Relaxed structures from a DFT study of interstitial C near the interface of Al2O3 on 4H-SiC(0001)

They can include metastable forms and reference structures, such as a clean host or a free molecule. Learned potentials proposed many of the starting structures, and made any amorphous part.

A periodic cell (Al100C151H8O162Si150, charge +1, net moment 1 μB), relaxed in HSE06:
571
Lattice="10.6706 11.0892 0 -11.5242 11.0892 0 0.2194 0.2714 24.2736" pbc="T T T"
C -3.344 11.885 0.136
C 7.732 11.875 0.112
C -0.791 3.056 0.245
C -3.78 3.756 0.211
C -4.603 6.667 0.221
C -2.366 8.924 0.216
C -5.5 9.631 0.18
C 5.575 9.637 0.184
C -1.211 14.189 0.241
C -4.227 14.828 0.212
C -7.248 15.526 0.202
C 3.858 15.556 0.205
C -5.077 17.746 0.205
C -0.013 19.298 0.203
C 0.036 0.075 0.295
C -7.666 7.519 0.274
C 0.469 8.199 0.288
C -8.517 10.471 0.274
C 2.619 10.535 0.274
C -0.391 11.229 0.28
C -6.354 12.602 0.325
C 4.752 12.633 0.346
C -2.879 19.989 0.256
C 2.212 2.323 0.359
C 1.262 5.21 0.362
C -1.634 5.981 0.426
C 3.45 7.422 0.429
C 1.785 13.463 0.389
C 0.847 16.339 0.364
C -2.082 17.07 0.428
Si -2.511 2.505 0.799
Si -6.354 6.209 0.784
Si -4.18 8.414 0.775
Si 6.872 8.4 0.788
Si 0.892 9.948 0.848
Si -5.031 11.357 0.808
Si 6.049 11.369 0.815
Si -2.923 13.609 0.801
Si 0.455 1.819 0.887
Si -3.366 5.457 0.909
Si 4.786 6.139 0.861
Si 1.659 6.964 0.937
Si -7.17 9.211 0.901
Si 3.934 9.29 0.93
Si -10.234 9.891 0.887
Si -2.088 10.694 0.875
Si 8.98 10.669 0.859
Si 0.03 12.956 0.903
Si -5.916 14.345 0.867
Si 5.179 14.378 0.861
Si -3.807 16.535 0.887
Si 1.267 18.113 0.861
Si 2.623 4.034 0.996
Si -1.18 7.701 1.003
Si -8.037 12.151 0.986
Si 3.063 12.195 1.01
Si 2.202 15.17 1.022
Si -1.629 18.788 0.992
Si -0.415 4.722 1.062
Si -0.831 15.839 1.064
C -2.51 2.516 2.726
C -6.358 6.237 2.714
C -4.181 8.444 2.703
C 6.889 8.435 2.711
C -5.057 11.385 2.729
C 6.031 11.386 2.732
C -2.93 13.613 2.732
C 0.485 1.797 2.777
C 2.606 4.022 2.844
C -3.366 5.475 2.791
C 4.742 6.205 2.753
C 1.743 6.956 2.808
C -7.208 9.208 2.774
C 3.876 9.207 2.789
C -10.19 9.924 2.777
C 0.909 9.95 2.757
C -2.081 10.666 2.767
C 9.008 10.663 2.755
C -8.057 12.145 2.828
C 0.063 12.91 2.794
C -5.925 14.352 2.765
C 5.176 14.372 2.763
C -3.802 16.56 2.781
C 1.32 18.065 2.77
C -1.653 18.797 2.845
C -0.389 4.736 2.888
C -1.218 7.708 2.851
C 3.043 12.175 2.853
C 2.187 15.134 2.863
C -0.811 15.84 2.892
Si -1.238 1.297 3.393
Si -2.111 4.23 3.436
Si -5.08 5.005 3.397
Si 3.043 5.745 3.44
Si -2.939 7.208 3.412
Si 5.18 7.946 3.374
Si -5.907 7.957 3.356
Si -8.912 8.695 3.41
Si 2.168 8.703 3.413
Si -0.798 9.45 3.417
Si -3.783 10.164 3.383
Si 7.304 10.159 3.38
Si -6.754 10.911 3.414
Si 4.332 10.926 3.425
Si -9.773 11.642 3.42
Si 1.326 11.665 3.427
Si -1.656 12.397 3.399
Si -4.632 13.111 3.374
Si 6.455 13.119 3.373
Si -7.618 13.873 3.438
Si -2.532 15.327 3.433
Si -5.498 16.071 3.414
Si 2.619 16.864 3.422
Si -3.374 18.291 3.406
Si -1.233 20.529 3.419
Si 0.902 3.504 3.463
Si 0.045 6.471 3.478
Si 3.483 13.897 3.451
Si 0.48 14.613 3.473
Si -0.37 17.574 3.463
C -1.232 1.3 5.291
C 0.908 3.507 5.335
C -2.096 4.243 5.318
C -5.077 5.001 5.291
C 3.041 5.738 5.32
C 0.052 6.469 5.345
C -2.941 7.212 5.301
C 5.17 7.949 5.276
C -5.917 7.954 5.267
C -8.909 8.69 5.303
C 2.181 8.69 5.304
C -0.796 9.441 5.305
C -3.788 10.162 5.282
C 7.304 10.16 5.279
C -6.771 10.908 5.3
C 4.321 10.908 5.307
C -9.767 11.644 5.305
C 1.33 11.648 5.314
C -1.655 12.392 5.298
C -4.642 13.117 5.279
C 6.45 13.119 5.278
C -7.626 13.866 5.318
C 3.474 13.876 5.329
C 0.484 14.604 5.345
C -2.52 15.336 5.319
C -5.502 16.081 5.301
C 2.618 16.84 5.313
C -0.37 17.565 5.337
C -3.372 18.299 5.298
C -1.229 20.529 5.304
Si 0.476 1.78 5.935
Si 2.617 4.008 5.942
Si -0.383 4.738 5.947
Si -3.371 5.489 5.925
Si -6.346 6.237 5.925
Si 4.75 6.229 5.931
Si 1.76 6.966 5.95
Si -1.233 7.714 5.931
Si -4.219 8.444 5.921
Si 6.874 8.442 5.92
Si -7.198 9.181 5.921
Si 3.893 9.181 5.927
Si 0.907 9.923 5.938
Si -2.085 10.666 5.92
Si 9.008 10.664 5.917
Si -5.065 11.393 5.916
Si 6.029 11.394 5.917
Si -8.057 12.136 5.925
Si 3.039 12.143 5.932
Si 0.051 12.876 5.942
Si -2.945 13.612 5.929
Si 8.149 13.609 5.926
Si -5.912 14.355 5.924
Si 5.185 14.364 5.925
Si 2.193 15.11 5.945
Si -0.806 15.835 5.947
Si -3.795 16.576 5.928
Si 1.336 18.059 5.947
Si -1.661 18.801 5.926
Si 0.481 21.007 5.93
C 0.482 1.778 7.816
C 2.617 4.005 7.822
C -0.379 4.737 7.825
C -3.36 5.492 7.804
C 4.749 6.229 7.815
C 1.761 6.956 7.83
C -1.231 7.713 7.806
C -4.223 8.441 7.807
C 6.87 8.441 7.806
C -7.205 9.18 7.816
C 3.888 9.181 7.821
C 0.911 9.909 7.82
C -2.088 10.664 7.806
C 9.006 10.664 7.801
C -5.075 11.388 7.801
C 6.019 11.389 7.801
C -8.057 12.136 7.806
C 3.039 12.138 7.813
C 0.056 12.87 7.824
C -2.949 13.61 7.816
C 8.146 13.61 7.812
C -5.91 14.36 7.808
C 5.188 14.363 7.809
C 2.192 15.099 7.827
C -0.806 15.83 7.827
C -3.787 16.581 7.805
C 4.325 17.32 7.813
C 1.334 18.045 7.829
C -1.66 18.801 7.802
C 0.484 20.998 7.812
Si -0.814 3.002 8.432
Si -1.656 5.992 8.44
Si -2.519 8.937 8.439
Si 8.576 8.936 8.434
Si -8.485 10.417 8.449
Si -0.372 11.136 8.439
Si -3.382 11.881 8.441
Si 7.713 11.882 8.437
Si -6.345 12.63 8.422
Si 4.751 12.634 8.426
Si -9.331 13.366 8.443
Si 1.768 13.372 8.449
Si -1.239 14.096 8.438
Si -7.194 15.589 8.435
Si 3.904 15.592 8.439
Si -2.083 17.081 8.442
Si 0.048 19.272 8.447
Si -0.801 22.224 8.43
Si 1.331 5.228 8.457
Si -4.635 6.715 8.453
Si 3.466 7.456 8.458
Si 0.475 8.183 8.454
Si -5.499 9.665 8.459
Si 5.595 9.666 8.461
Si 2.61 10.419 8.46
Si -4.207 14.871 8.451
Si 6.889 14.871 8.45
Si 0.904 16.319 8.46
Si -5.063 17.803 8.453
Si 3.04 18.545 8.453
C -0.827 2.985 10.308
C -1.64 6.005 10.309
C -4.63 6.706 10.337
C 0.483 8.166 10.348
C -2.523 8.94 10.317
C 8.57 8.941 10.308
C -0.368 11.118 10.322
C -3.406 11.871 10.338
C 7.688 11.874 10.332
C -6.345 12.643 10.294
C 4.749 12.645 10.298
C -9.325 13.371 10.35
C -1.251 14.078 10.317
C -7.192 15.581 10.324
C 3.905 15.582 10.333
C -2.066 17.094 10.31
C -5.058 17.796 10.335
C 3.029 18.537 10.349
C 0.057 19.258 10.339
C -0.797 22.208 10.312
C 1.33 5.208 10.358
C 3.456 7.449 10.354
C -5.511 9.655 10.365
C 5.582 9.657 10.368
C -8.487 10.43 10.355
C 2.606 10.429 10.368
C 1.773 13.374 10.357
C -4.195 14.891 10.361
C 6.898 14.89 10.361
C 0.901 16.297 10.364
Si 0.474 1.764 10.894
Si 2.629 4.005 10.931
Si -0.409 4.725 10.928
Si 4.765 6.222 10.938
Si -2.097 10.657 10.906
Si 8.996 10.658 10.895
Si 0.05 12.854 10.899
Si -2.968 13.594 10.894
Si 8.127 13.594 10.889
Si -5.894 14.361 10.9
Si 5.201 14.36 10.911
Si 2.202 15.097 10.941
Si -0.837 15.818 10.94
Si 4.338 17.314 10.94
Si -1.668 18.815 10.946
Si 0.48 20.975 10.947
Si -3.31 5.542 11.021
Si 1.754 6.922 10.963
Si -1.241 7.723 10.957
Si -4.22 8.422 10.995
Si 6.874 8.423 10.993
Si -7.221 9.169 10.953
Si 3.874 9.171 10.966
Si 0.904 9.881 10.964
Si -5.123 11.383 10.979
Si 5.974 11.386 10.98
Si -8.034 12.162 10.953
Si 3.061 12.162 10.963
Si -3.737 16.636 11.026
Si 1.325 18.013 10.958
H 0.504 1.715 12.368
H 4.736 6.191 12.429
H 0.085 12.8 12.373
H 4.308 17.288 12.431
O -0.525 4.652 12.506
O -2.012 10.726 12.544
O 9.066 10.73 12.529
O -0.952 15.754 12.523
O 2.794 4.019 12.607
O 1.839 6.872 12.627
O -1.354 7.893 12.614
O -4.177 8.281 12.594
O 6.911 8.285 12.59
O -7.35 9.262 12.608
O 3.741 9.269 12.621
O 0.873 9.668 12.613
O -5.357 11.425 12.611
O 5.74 11.436 12.61
O -7.887 12.259 12.636
O 3.203 12.26 12.644
O -3.088 13.528 12.555
O 7.998 13.54 12.551
O -5.89 14.293 12.569
O 5.202 14.289 12.586
O 2.364 15.108 12.623
O 1.407 17.962 12.619
O -1.778 18.984 12.597
O 0.462 20.778 12.592
O -3.097 5.693 12.651
O -3.53 16.801 12.653
Al -2.982 7.399 13.54
Al -6.875 10.837 13.46
Al 4.233 10.843 13.477
Al -7.463 14.027 13.519
Al 3.633 14.022 13.538
Al -3.413 18.5 13.537
Al -1.754 4.085 13.626
Al 2.002 8.474 13.681
Al -0.951 9.426 13.686
Al 9.125 12.119 13.743
Al -4.613 13.451 13.739
Al -2.153 15.164 13.657
Al 1.582 19.564 13.658
Al -1.373 20.512 13.664
Al -1.959 12.116 13.753
Al 6.48 13.448 13.75
Al 2.54 5.406 13.914
Al 2.124 16.501 13.922
O -0.782 2.603 14.108
O -1.181 13.681 14.108
O 10.448 11.093 14.408
O -0.656 11.087 14.457
O -3.358 3.76 14.591
O -2.394 8.876 14.636
O -8.388 10.12 14.606
O 2.695 10.104 14.637
O -3.565 12.109 14.597
O 7.519 12.107 14.592
O 4.705 13.05 14.639
O -6.354 13.089 14.62
O -3.772 14.849 14.575
O -2.819 19.966 14.601
O 3.941 4.396 14.695
O 2.815 7.062 14.749
O 3.513 15.49 14.719
O 2.436 18.16 14.715
O 0.46 8.781 14.808
O 0.045 19.848 14.752
O 1.255 4.514 14.907
Al -10.04 10.996 14.866
Al 1.047 10.969 14.935
O -9.542 12.702 14.916
O -1.343 5.23 14.991
O 1.56 12.676 14.969
Al 0.281 13.854 15.049
O 0.849 15.604 14.952
Al 0.678 2.754 15.053
O -1.749 16.271 15.066
O -3.493 6.798 15.213
O 5.102 10.505 15.16
O -6.007 10.569 15.192
O -3.885 17.884 15.226
Al -3.123 5.131 15.712
Al -3.561 16.205 15.713
Al -4.402 11.2 15.792
Al 6.67 11.183 15.774
Al 0.125 5.451 15.922
Al -0.274 16.543 15.973
Al -7.323 9.635 16.091
Al 3.787 9.595 16.083
Al -3.017 8.347 16.201
Al -6.762 12.408 16.188
Al 4.293 12.426 16.239
Al -3.369 19.444 16.198
Al -7.063 15.415 16.371
Al 4.006 15.47 16.407
Al 2.811 7.12 16.509
Al 2.404 18.244 16.468
O -0.231 2.292 16.599
Al 0.355 8.58 16.624
O -10.572 10.589 16.609
O -0.599 13.488 16.611
O 0.54 17.961 16.605
Al -0.082 19.678 16.57
O 0.921 6.854 16.653
O 0.547 10.604 16.708
O -6.587 8.023 16.791
O 4.504 7.98 16.771
O -5.294 15.435 16.75
O 5.789 15.46 16.764
O 2.288 8.847 16.921
O -8.813 8.865 16.866
O -3.744 9.998 16.887
O 7.375 9.991 16.851
O -5.12 12.462 16.901
O 5.956 12.463 16.893
O -7.695 11.15 17.06
O 3.503 11.068 17.121
O -7.482 13.801 17.084
O 3.595 13.848 17.107
O 3.255 5.452 17.217
O -1.469 8.296 17.249
O -1.829 19.504 17.156
O -2.126 5.115 17.287
O -2.668 16.121 17.328
O 2.815 16.626 17.265
Al 0.157 0.859 17.515
O 0.4 4.537 17.471
Al -0.168 12.083 17.562
O -0.096 15.794 17.643
Al -1.07 3.527 17.715
O -3.841 7.429 17.666
Al -4.677 14.023 17.706
Al 6.39 14.031 17.697
Al -1.496 14.647 17.748
O -4.253 18.521 17.688
Al -9.26 10.383 17.878
Al 1.908 10.365 17.964
Al 5.615 7.8 18.127
O -2.997 13.704 18.132
O 8.071 13.748 18.096
Al -2.308 6.63 18.237
Al -5.494 7.764 18.172
Al 1.932 4.832 18.271
O -9.778 12.105 18.374
O 1.418 12.187 18.366
Al 1.431 16.281 18.42
Al -2.949 17.517 18.367
O -1.458 11.204 18.46
O 9.568 11.209 18.515
Al -8.235 12.996 18.478
Al 7.186 10.297 18.639
Al 2.813 13.246 18.567
O 0.521 8.965 18.671
Al -4.025 10.267 18.677
O 0.124 20.122 18.657
O 5.548 9.503 18.801
Al -1.244 9.431 18.94
O -5.593 9.453 18.874
Al -1.649 20.06 18.991
O -0.496 2.62 19.243
O 2.417 3.344 19.163
O -0.845 13.64 19.177
O 1.921 14.675 19.208
O 5.256 6.469 19.43
O -8.447 10.002 19.367
Al -2.365 12.527 19.422
Al 8.685 12.544 19.387
O -5.398 14.514 19.356
O 5.755 14.624 19.366
O -1.767 18.262 19.435
O -5.794 6.495 19.508
O -0.975 6.946 19.463
O -2.943 9.186 19.544
O 2.728 10.27 19.499
Al 4.415 10.673 19.5
O -4.137 11.845 19.543
O 6.947 11.859 19.508
O -6.912 12.208 19.487
O 4.214 12.451 19.464
O -3.024 5.675 19.63
O 1.535 5.865 19.611
O 8.176 9.257 19.615
Al 0.812 7.495 19.72
Al -6.82 10.405 19.706
O 1.251 17.551 19.703
O -3.516 16.605 19.777
Al -4.642 5.199 19.887
Al -5.166 16.184 19.941
Al 1.349 19.504 19.861
Al 1.02 2.713 20.089
Al 0.567 13.943 20.147
O 2.769 7.891 20.236
Al -5.589 13.086 20.453
Al 5.416 13.31 20.518
O -7.691 8.186 20.604
Al -1.812 6.142 20.833
Al 4.133 6.933 20.776
O -0.962 9.731 20.757
Al -2.217 17.378 20.96
O -1.354 20.739 20.994
Al -6.676 6.938 21.09
Al 2.685 9.493 21.101
O -1.821 12.197 21.14
O -10.011 12.368 21.062
O 1.162 12.545 21.085
O 9.147 12.198 21.201
O 0.193 15.301 21.189
O 0.735 3.99 21.284
O 4.403 10.22 21.256
Al 1.587 5.617 21.448
Al -2.521 9.162 21.385
Al 8.434 9.173 21.427
Al 1.009 16.931 21.438
O 0.437 7.15 21.529
O -6.568 10.332 21.464
Al -0.158 11.225 21.537
Al 10.691 11.311 21.509
O 3.42 5.459 21.596
O -7.07 13.621 21.614
O 4 13.774 21.647
O 2.97 16.626 21.63
O 0.938 20.119 21.553
O -4.574 5.184 21.741
O -2.711 7.361 21.726
O -0.608 17.938 21.746
O -3.448 18.485 21.694
O 5.372 7.782 21.834
O -5.307 7.895 21.83
O 1.128 9.906 21.808
O -4.269 13.384 21.771
O 6.766 13.443 21.782
O -5.19 16.158 21.784
O -1.804 4.682 21.96
O -3.753 10.327 21.976
O 7.133 10.317 21.96
O -2.332 15.787 22.017
Al -8.074 9.338 22.067
Al -8.531 12.53 22.126
Al 2.584 12.652 22.192
Al -3.122 12.01 22.376
Al 7.769 11.987 22.364
Al -3.444 3.96 22.522
Al -5.302 9.615 22.488
Al 5.54 9.595 22.464
Al -3.9 15.014 22.512
Al -4.867 17.847 22.524
Al -0.487 19.617 22.523
Al -4.172 6.805 22.57
O 2.778 8.307 22.591
Al 0.198 8.612 22.648
Al -7.48 15.145 22.614
Al 3.481 15.25 22.663
Al -0.724 15.318 22.748
Al -0.246 4.096 22.756
O -8.354 10.962 23.047
O -7.516 8.056 23.128
O -1.607 9.146 23.088
O -2.232 20.202 23.127
O 2.645 2.828 23.183
O 1.131 5.29 23.226
O 2.957 11.256 23.161
O -11.182 11.407 23.157
O -0.38 11.717 23.173
O 2.156 14.029 23.217
O 0.758 16.395 23.227
C 3.633 8.243 23.457
H -6.148 12.866 23.505
H 4.925 12.902 23.529
H -1.37 6.295 23.609
H -1.801 17.392 23.615
